DFT results

Calculations on an O atom (bonded to 2 In and 2 Ga; 3.70 Å from the defect) at an O vacancy (charge +2; the missing O was bonded to 3 In and 1 Ga; nearest metals Ga at 1.8 Å, In at 2.1 Å, In at 2.1 Å, In at 2.6 Å and Ga at 3.8 Å) in amorphous In-Ga oxide (In:Ga = 2:1) with DFT-r2SCAN (remark: not checked against measurements; a learned potential made the glass; includes a lasting rearrangement of the glass; without the cell's charged background, about 0.2 eV higher per unit of positive charge; with the core hole its sign may differ) yield an initial-state chemical shift of the O 1s binding energy from its mean in the defect-free film of 0.43 eV and a ΔEB(O 1s, initial state) with respect to the same site in the defect-free cell of 0.03 eV.
With HSE06+D3(BJ), we obtain for a near-interface hydrogen interstitial in a-Al2O3/ML-MoS2 (0.4 Å into the monolayer MoS2 from interface 2, bonded to 1 S at charge +1, bonded to 1 S at charge -1) (remark: one site in one model; this method missed its lab check; includes rebonding) a Franck–Condon level for the 0 → -1 charge change, measured up from the VBM of monolayer MoS2 of 2.04 eV, a relaxation energy after the vertical transition from charge 0 to -1 of 0.24 eV, a Franck–Condon level for the -1 → 0 charge change, measured up from the VBM of monolayer MoS2 of 1.60 eV, a relaxation energy after the vertical transition from charge -1 to 0 of 0.21 eV and a ΔQ = (Σ mi ΔR_i²)^½ between charge states 0 and -1 of 4.9 amu^½ Å.
With RPBE//r2SCAN+rVV10, we obtain for the reaction Ga(tfac)2* + F* + Htfac(g) → Ga(tfac)3* + HF(g) (tfac = trifluoroacetylacetonate) at a top Ga atom (originally bonded to 3 F and 2 O) on F-terminated β-Ga2O3(010) (11.6 F/nm²) (surface unit cell of 1.37 nm²) (remark: not checked against measurements; a state may be metastable; crowded by its periodic images; the surface is metastable, as it has a lower form) a reaction energy of the ligand's uptake of 0.43 eV.
With TASK, we obtain for V_N near the interface of SiO2 and Si3N4, with SiO2 on top (z = 1.8 Å into amorphous Si3N4, with z = 0 at interface 1) (remark: one site in one model; a metastable level in HSE06; the defect moves or rebonds away from this site; the same calculation in HSE06 missed its lab check) a Fermi level above the amorphous Si3N4 VBM at which charge states +1 and 0 have equal formation energy of 2.10 eV and a Fermi level above the amorphous Si3N4 VBM at which charge states 0 and -1 have equal formation energy of 1.68 eV.
With transition-state theory on rev-vdW-DF2//r2SCAN+rVV10, we obtain for the reaction O-H* + O-WCl5* → (O)2WCl4* + HCl (later ligand exchange; following O-H* + WCl6 → O-WCl5* + HCl; the grafted W is bonded to one O of the surface) on non-crystalline SiO2 with 4.1 surface OH per nm² (surface cell area 1.45 nm²) (remark: r2SCAN+rVV10 missed its lab check on barriers; may be largely strain; one patch of a glass that a learned potential made) a decadic logarithm of the kinetic constant for passing over the barrier, k in s⁻¹, at 100 °C of -10.8, a decadic logarithm of the kinetic constant for passing over the barrier, k in s⁻¹, at 200 °C of -6.0, a decadic logarithm of the kinetic constant for passing over the barrier, k in s⁻¹, at 300 °C of -2.8 and a decadic logarithm of the kinetic constant for passing over the barrier, k in s⁻¹, at 400 °C of -0.7.
Calculations on the reaction SiHCl3* → SiCl3* + H* on Si-terminated IrSi(011) (axes b < a < c) precovered with 5.1 F per nm² (1.57 nm² surface supercell) with optB88-vdW//rev-vdW-DF2 (remark: the same calculation in rev-vdW-DF2 missed its lab check on clean surfaces' barriers; any barrier to entering the layer is left out) yield a transition-state energy referenced to the vapour-phase reactant of -0.20 eV.
Calculations on the gas-phase dissociative ionization e⁻ + Mg(OH)(dmap) → Mg(OH) + dmap⁺ (rearranged) + 2 e⁻ (dmap: 1-dimethylamino-2-propoxo) with r2SCAN-D4//ωB97X-D3(BJ) (remark: not checked against measurements) yield a thermochemical threshold at 0 K of 9.06 eV.
Calculations on an N atom (bonded to 2 C and Si, and to Si of the surface) of intact adsorbed SiMe2(NMe2)2 on (100)-oriented Si0.5Ge0.5 with a bare surface (tilted dimers, p(2×2) superstructure) (adsorbed at a surface density of 0.82 × 10¹⁴ per cm²) with r2SCAN+rVV10 (remark: one random arrangement of the alloy; at best metastable, as a reacted form is lower) yield a r(N-C) of 1.50 Å, a r(N-Si) of 1.88 Å, a N(adsorbate)-Si(surface) bond distance of 1.97 Å and a perpendicular height above the outermost heavy atom of the adsorbate-free substrate of 1.4 Å.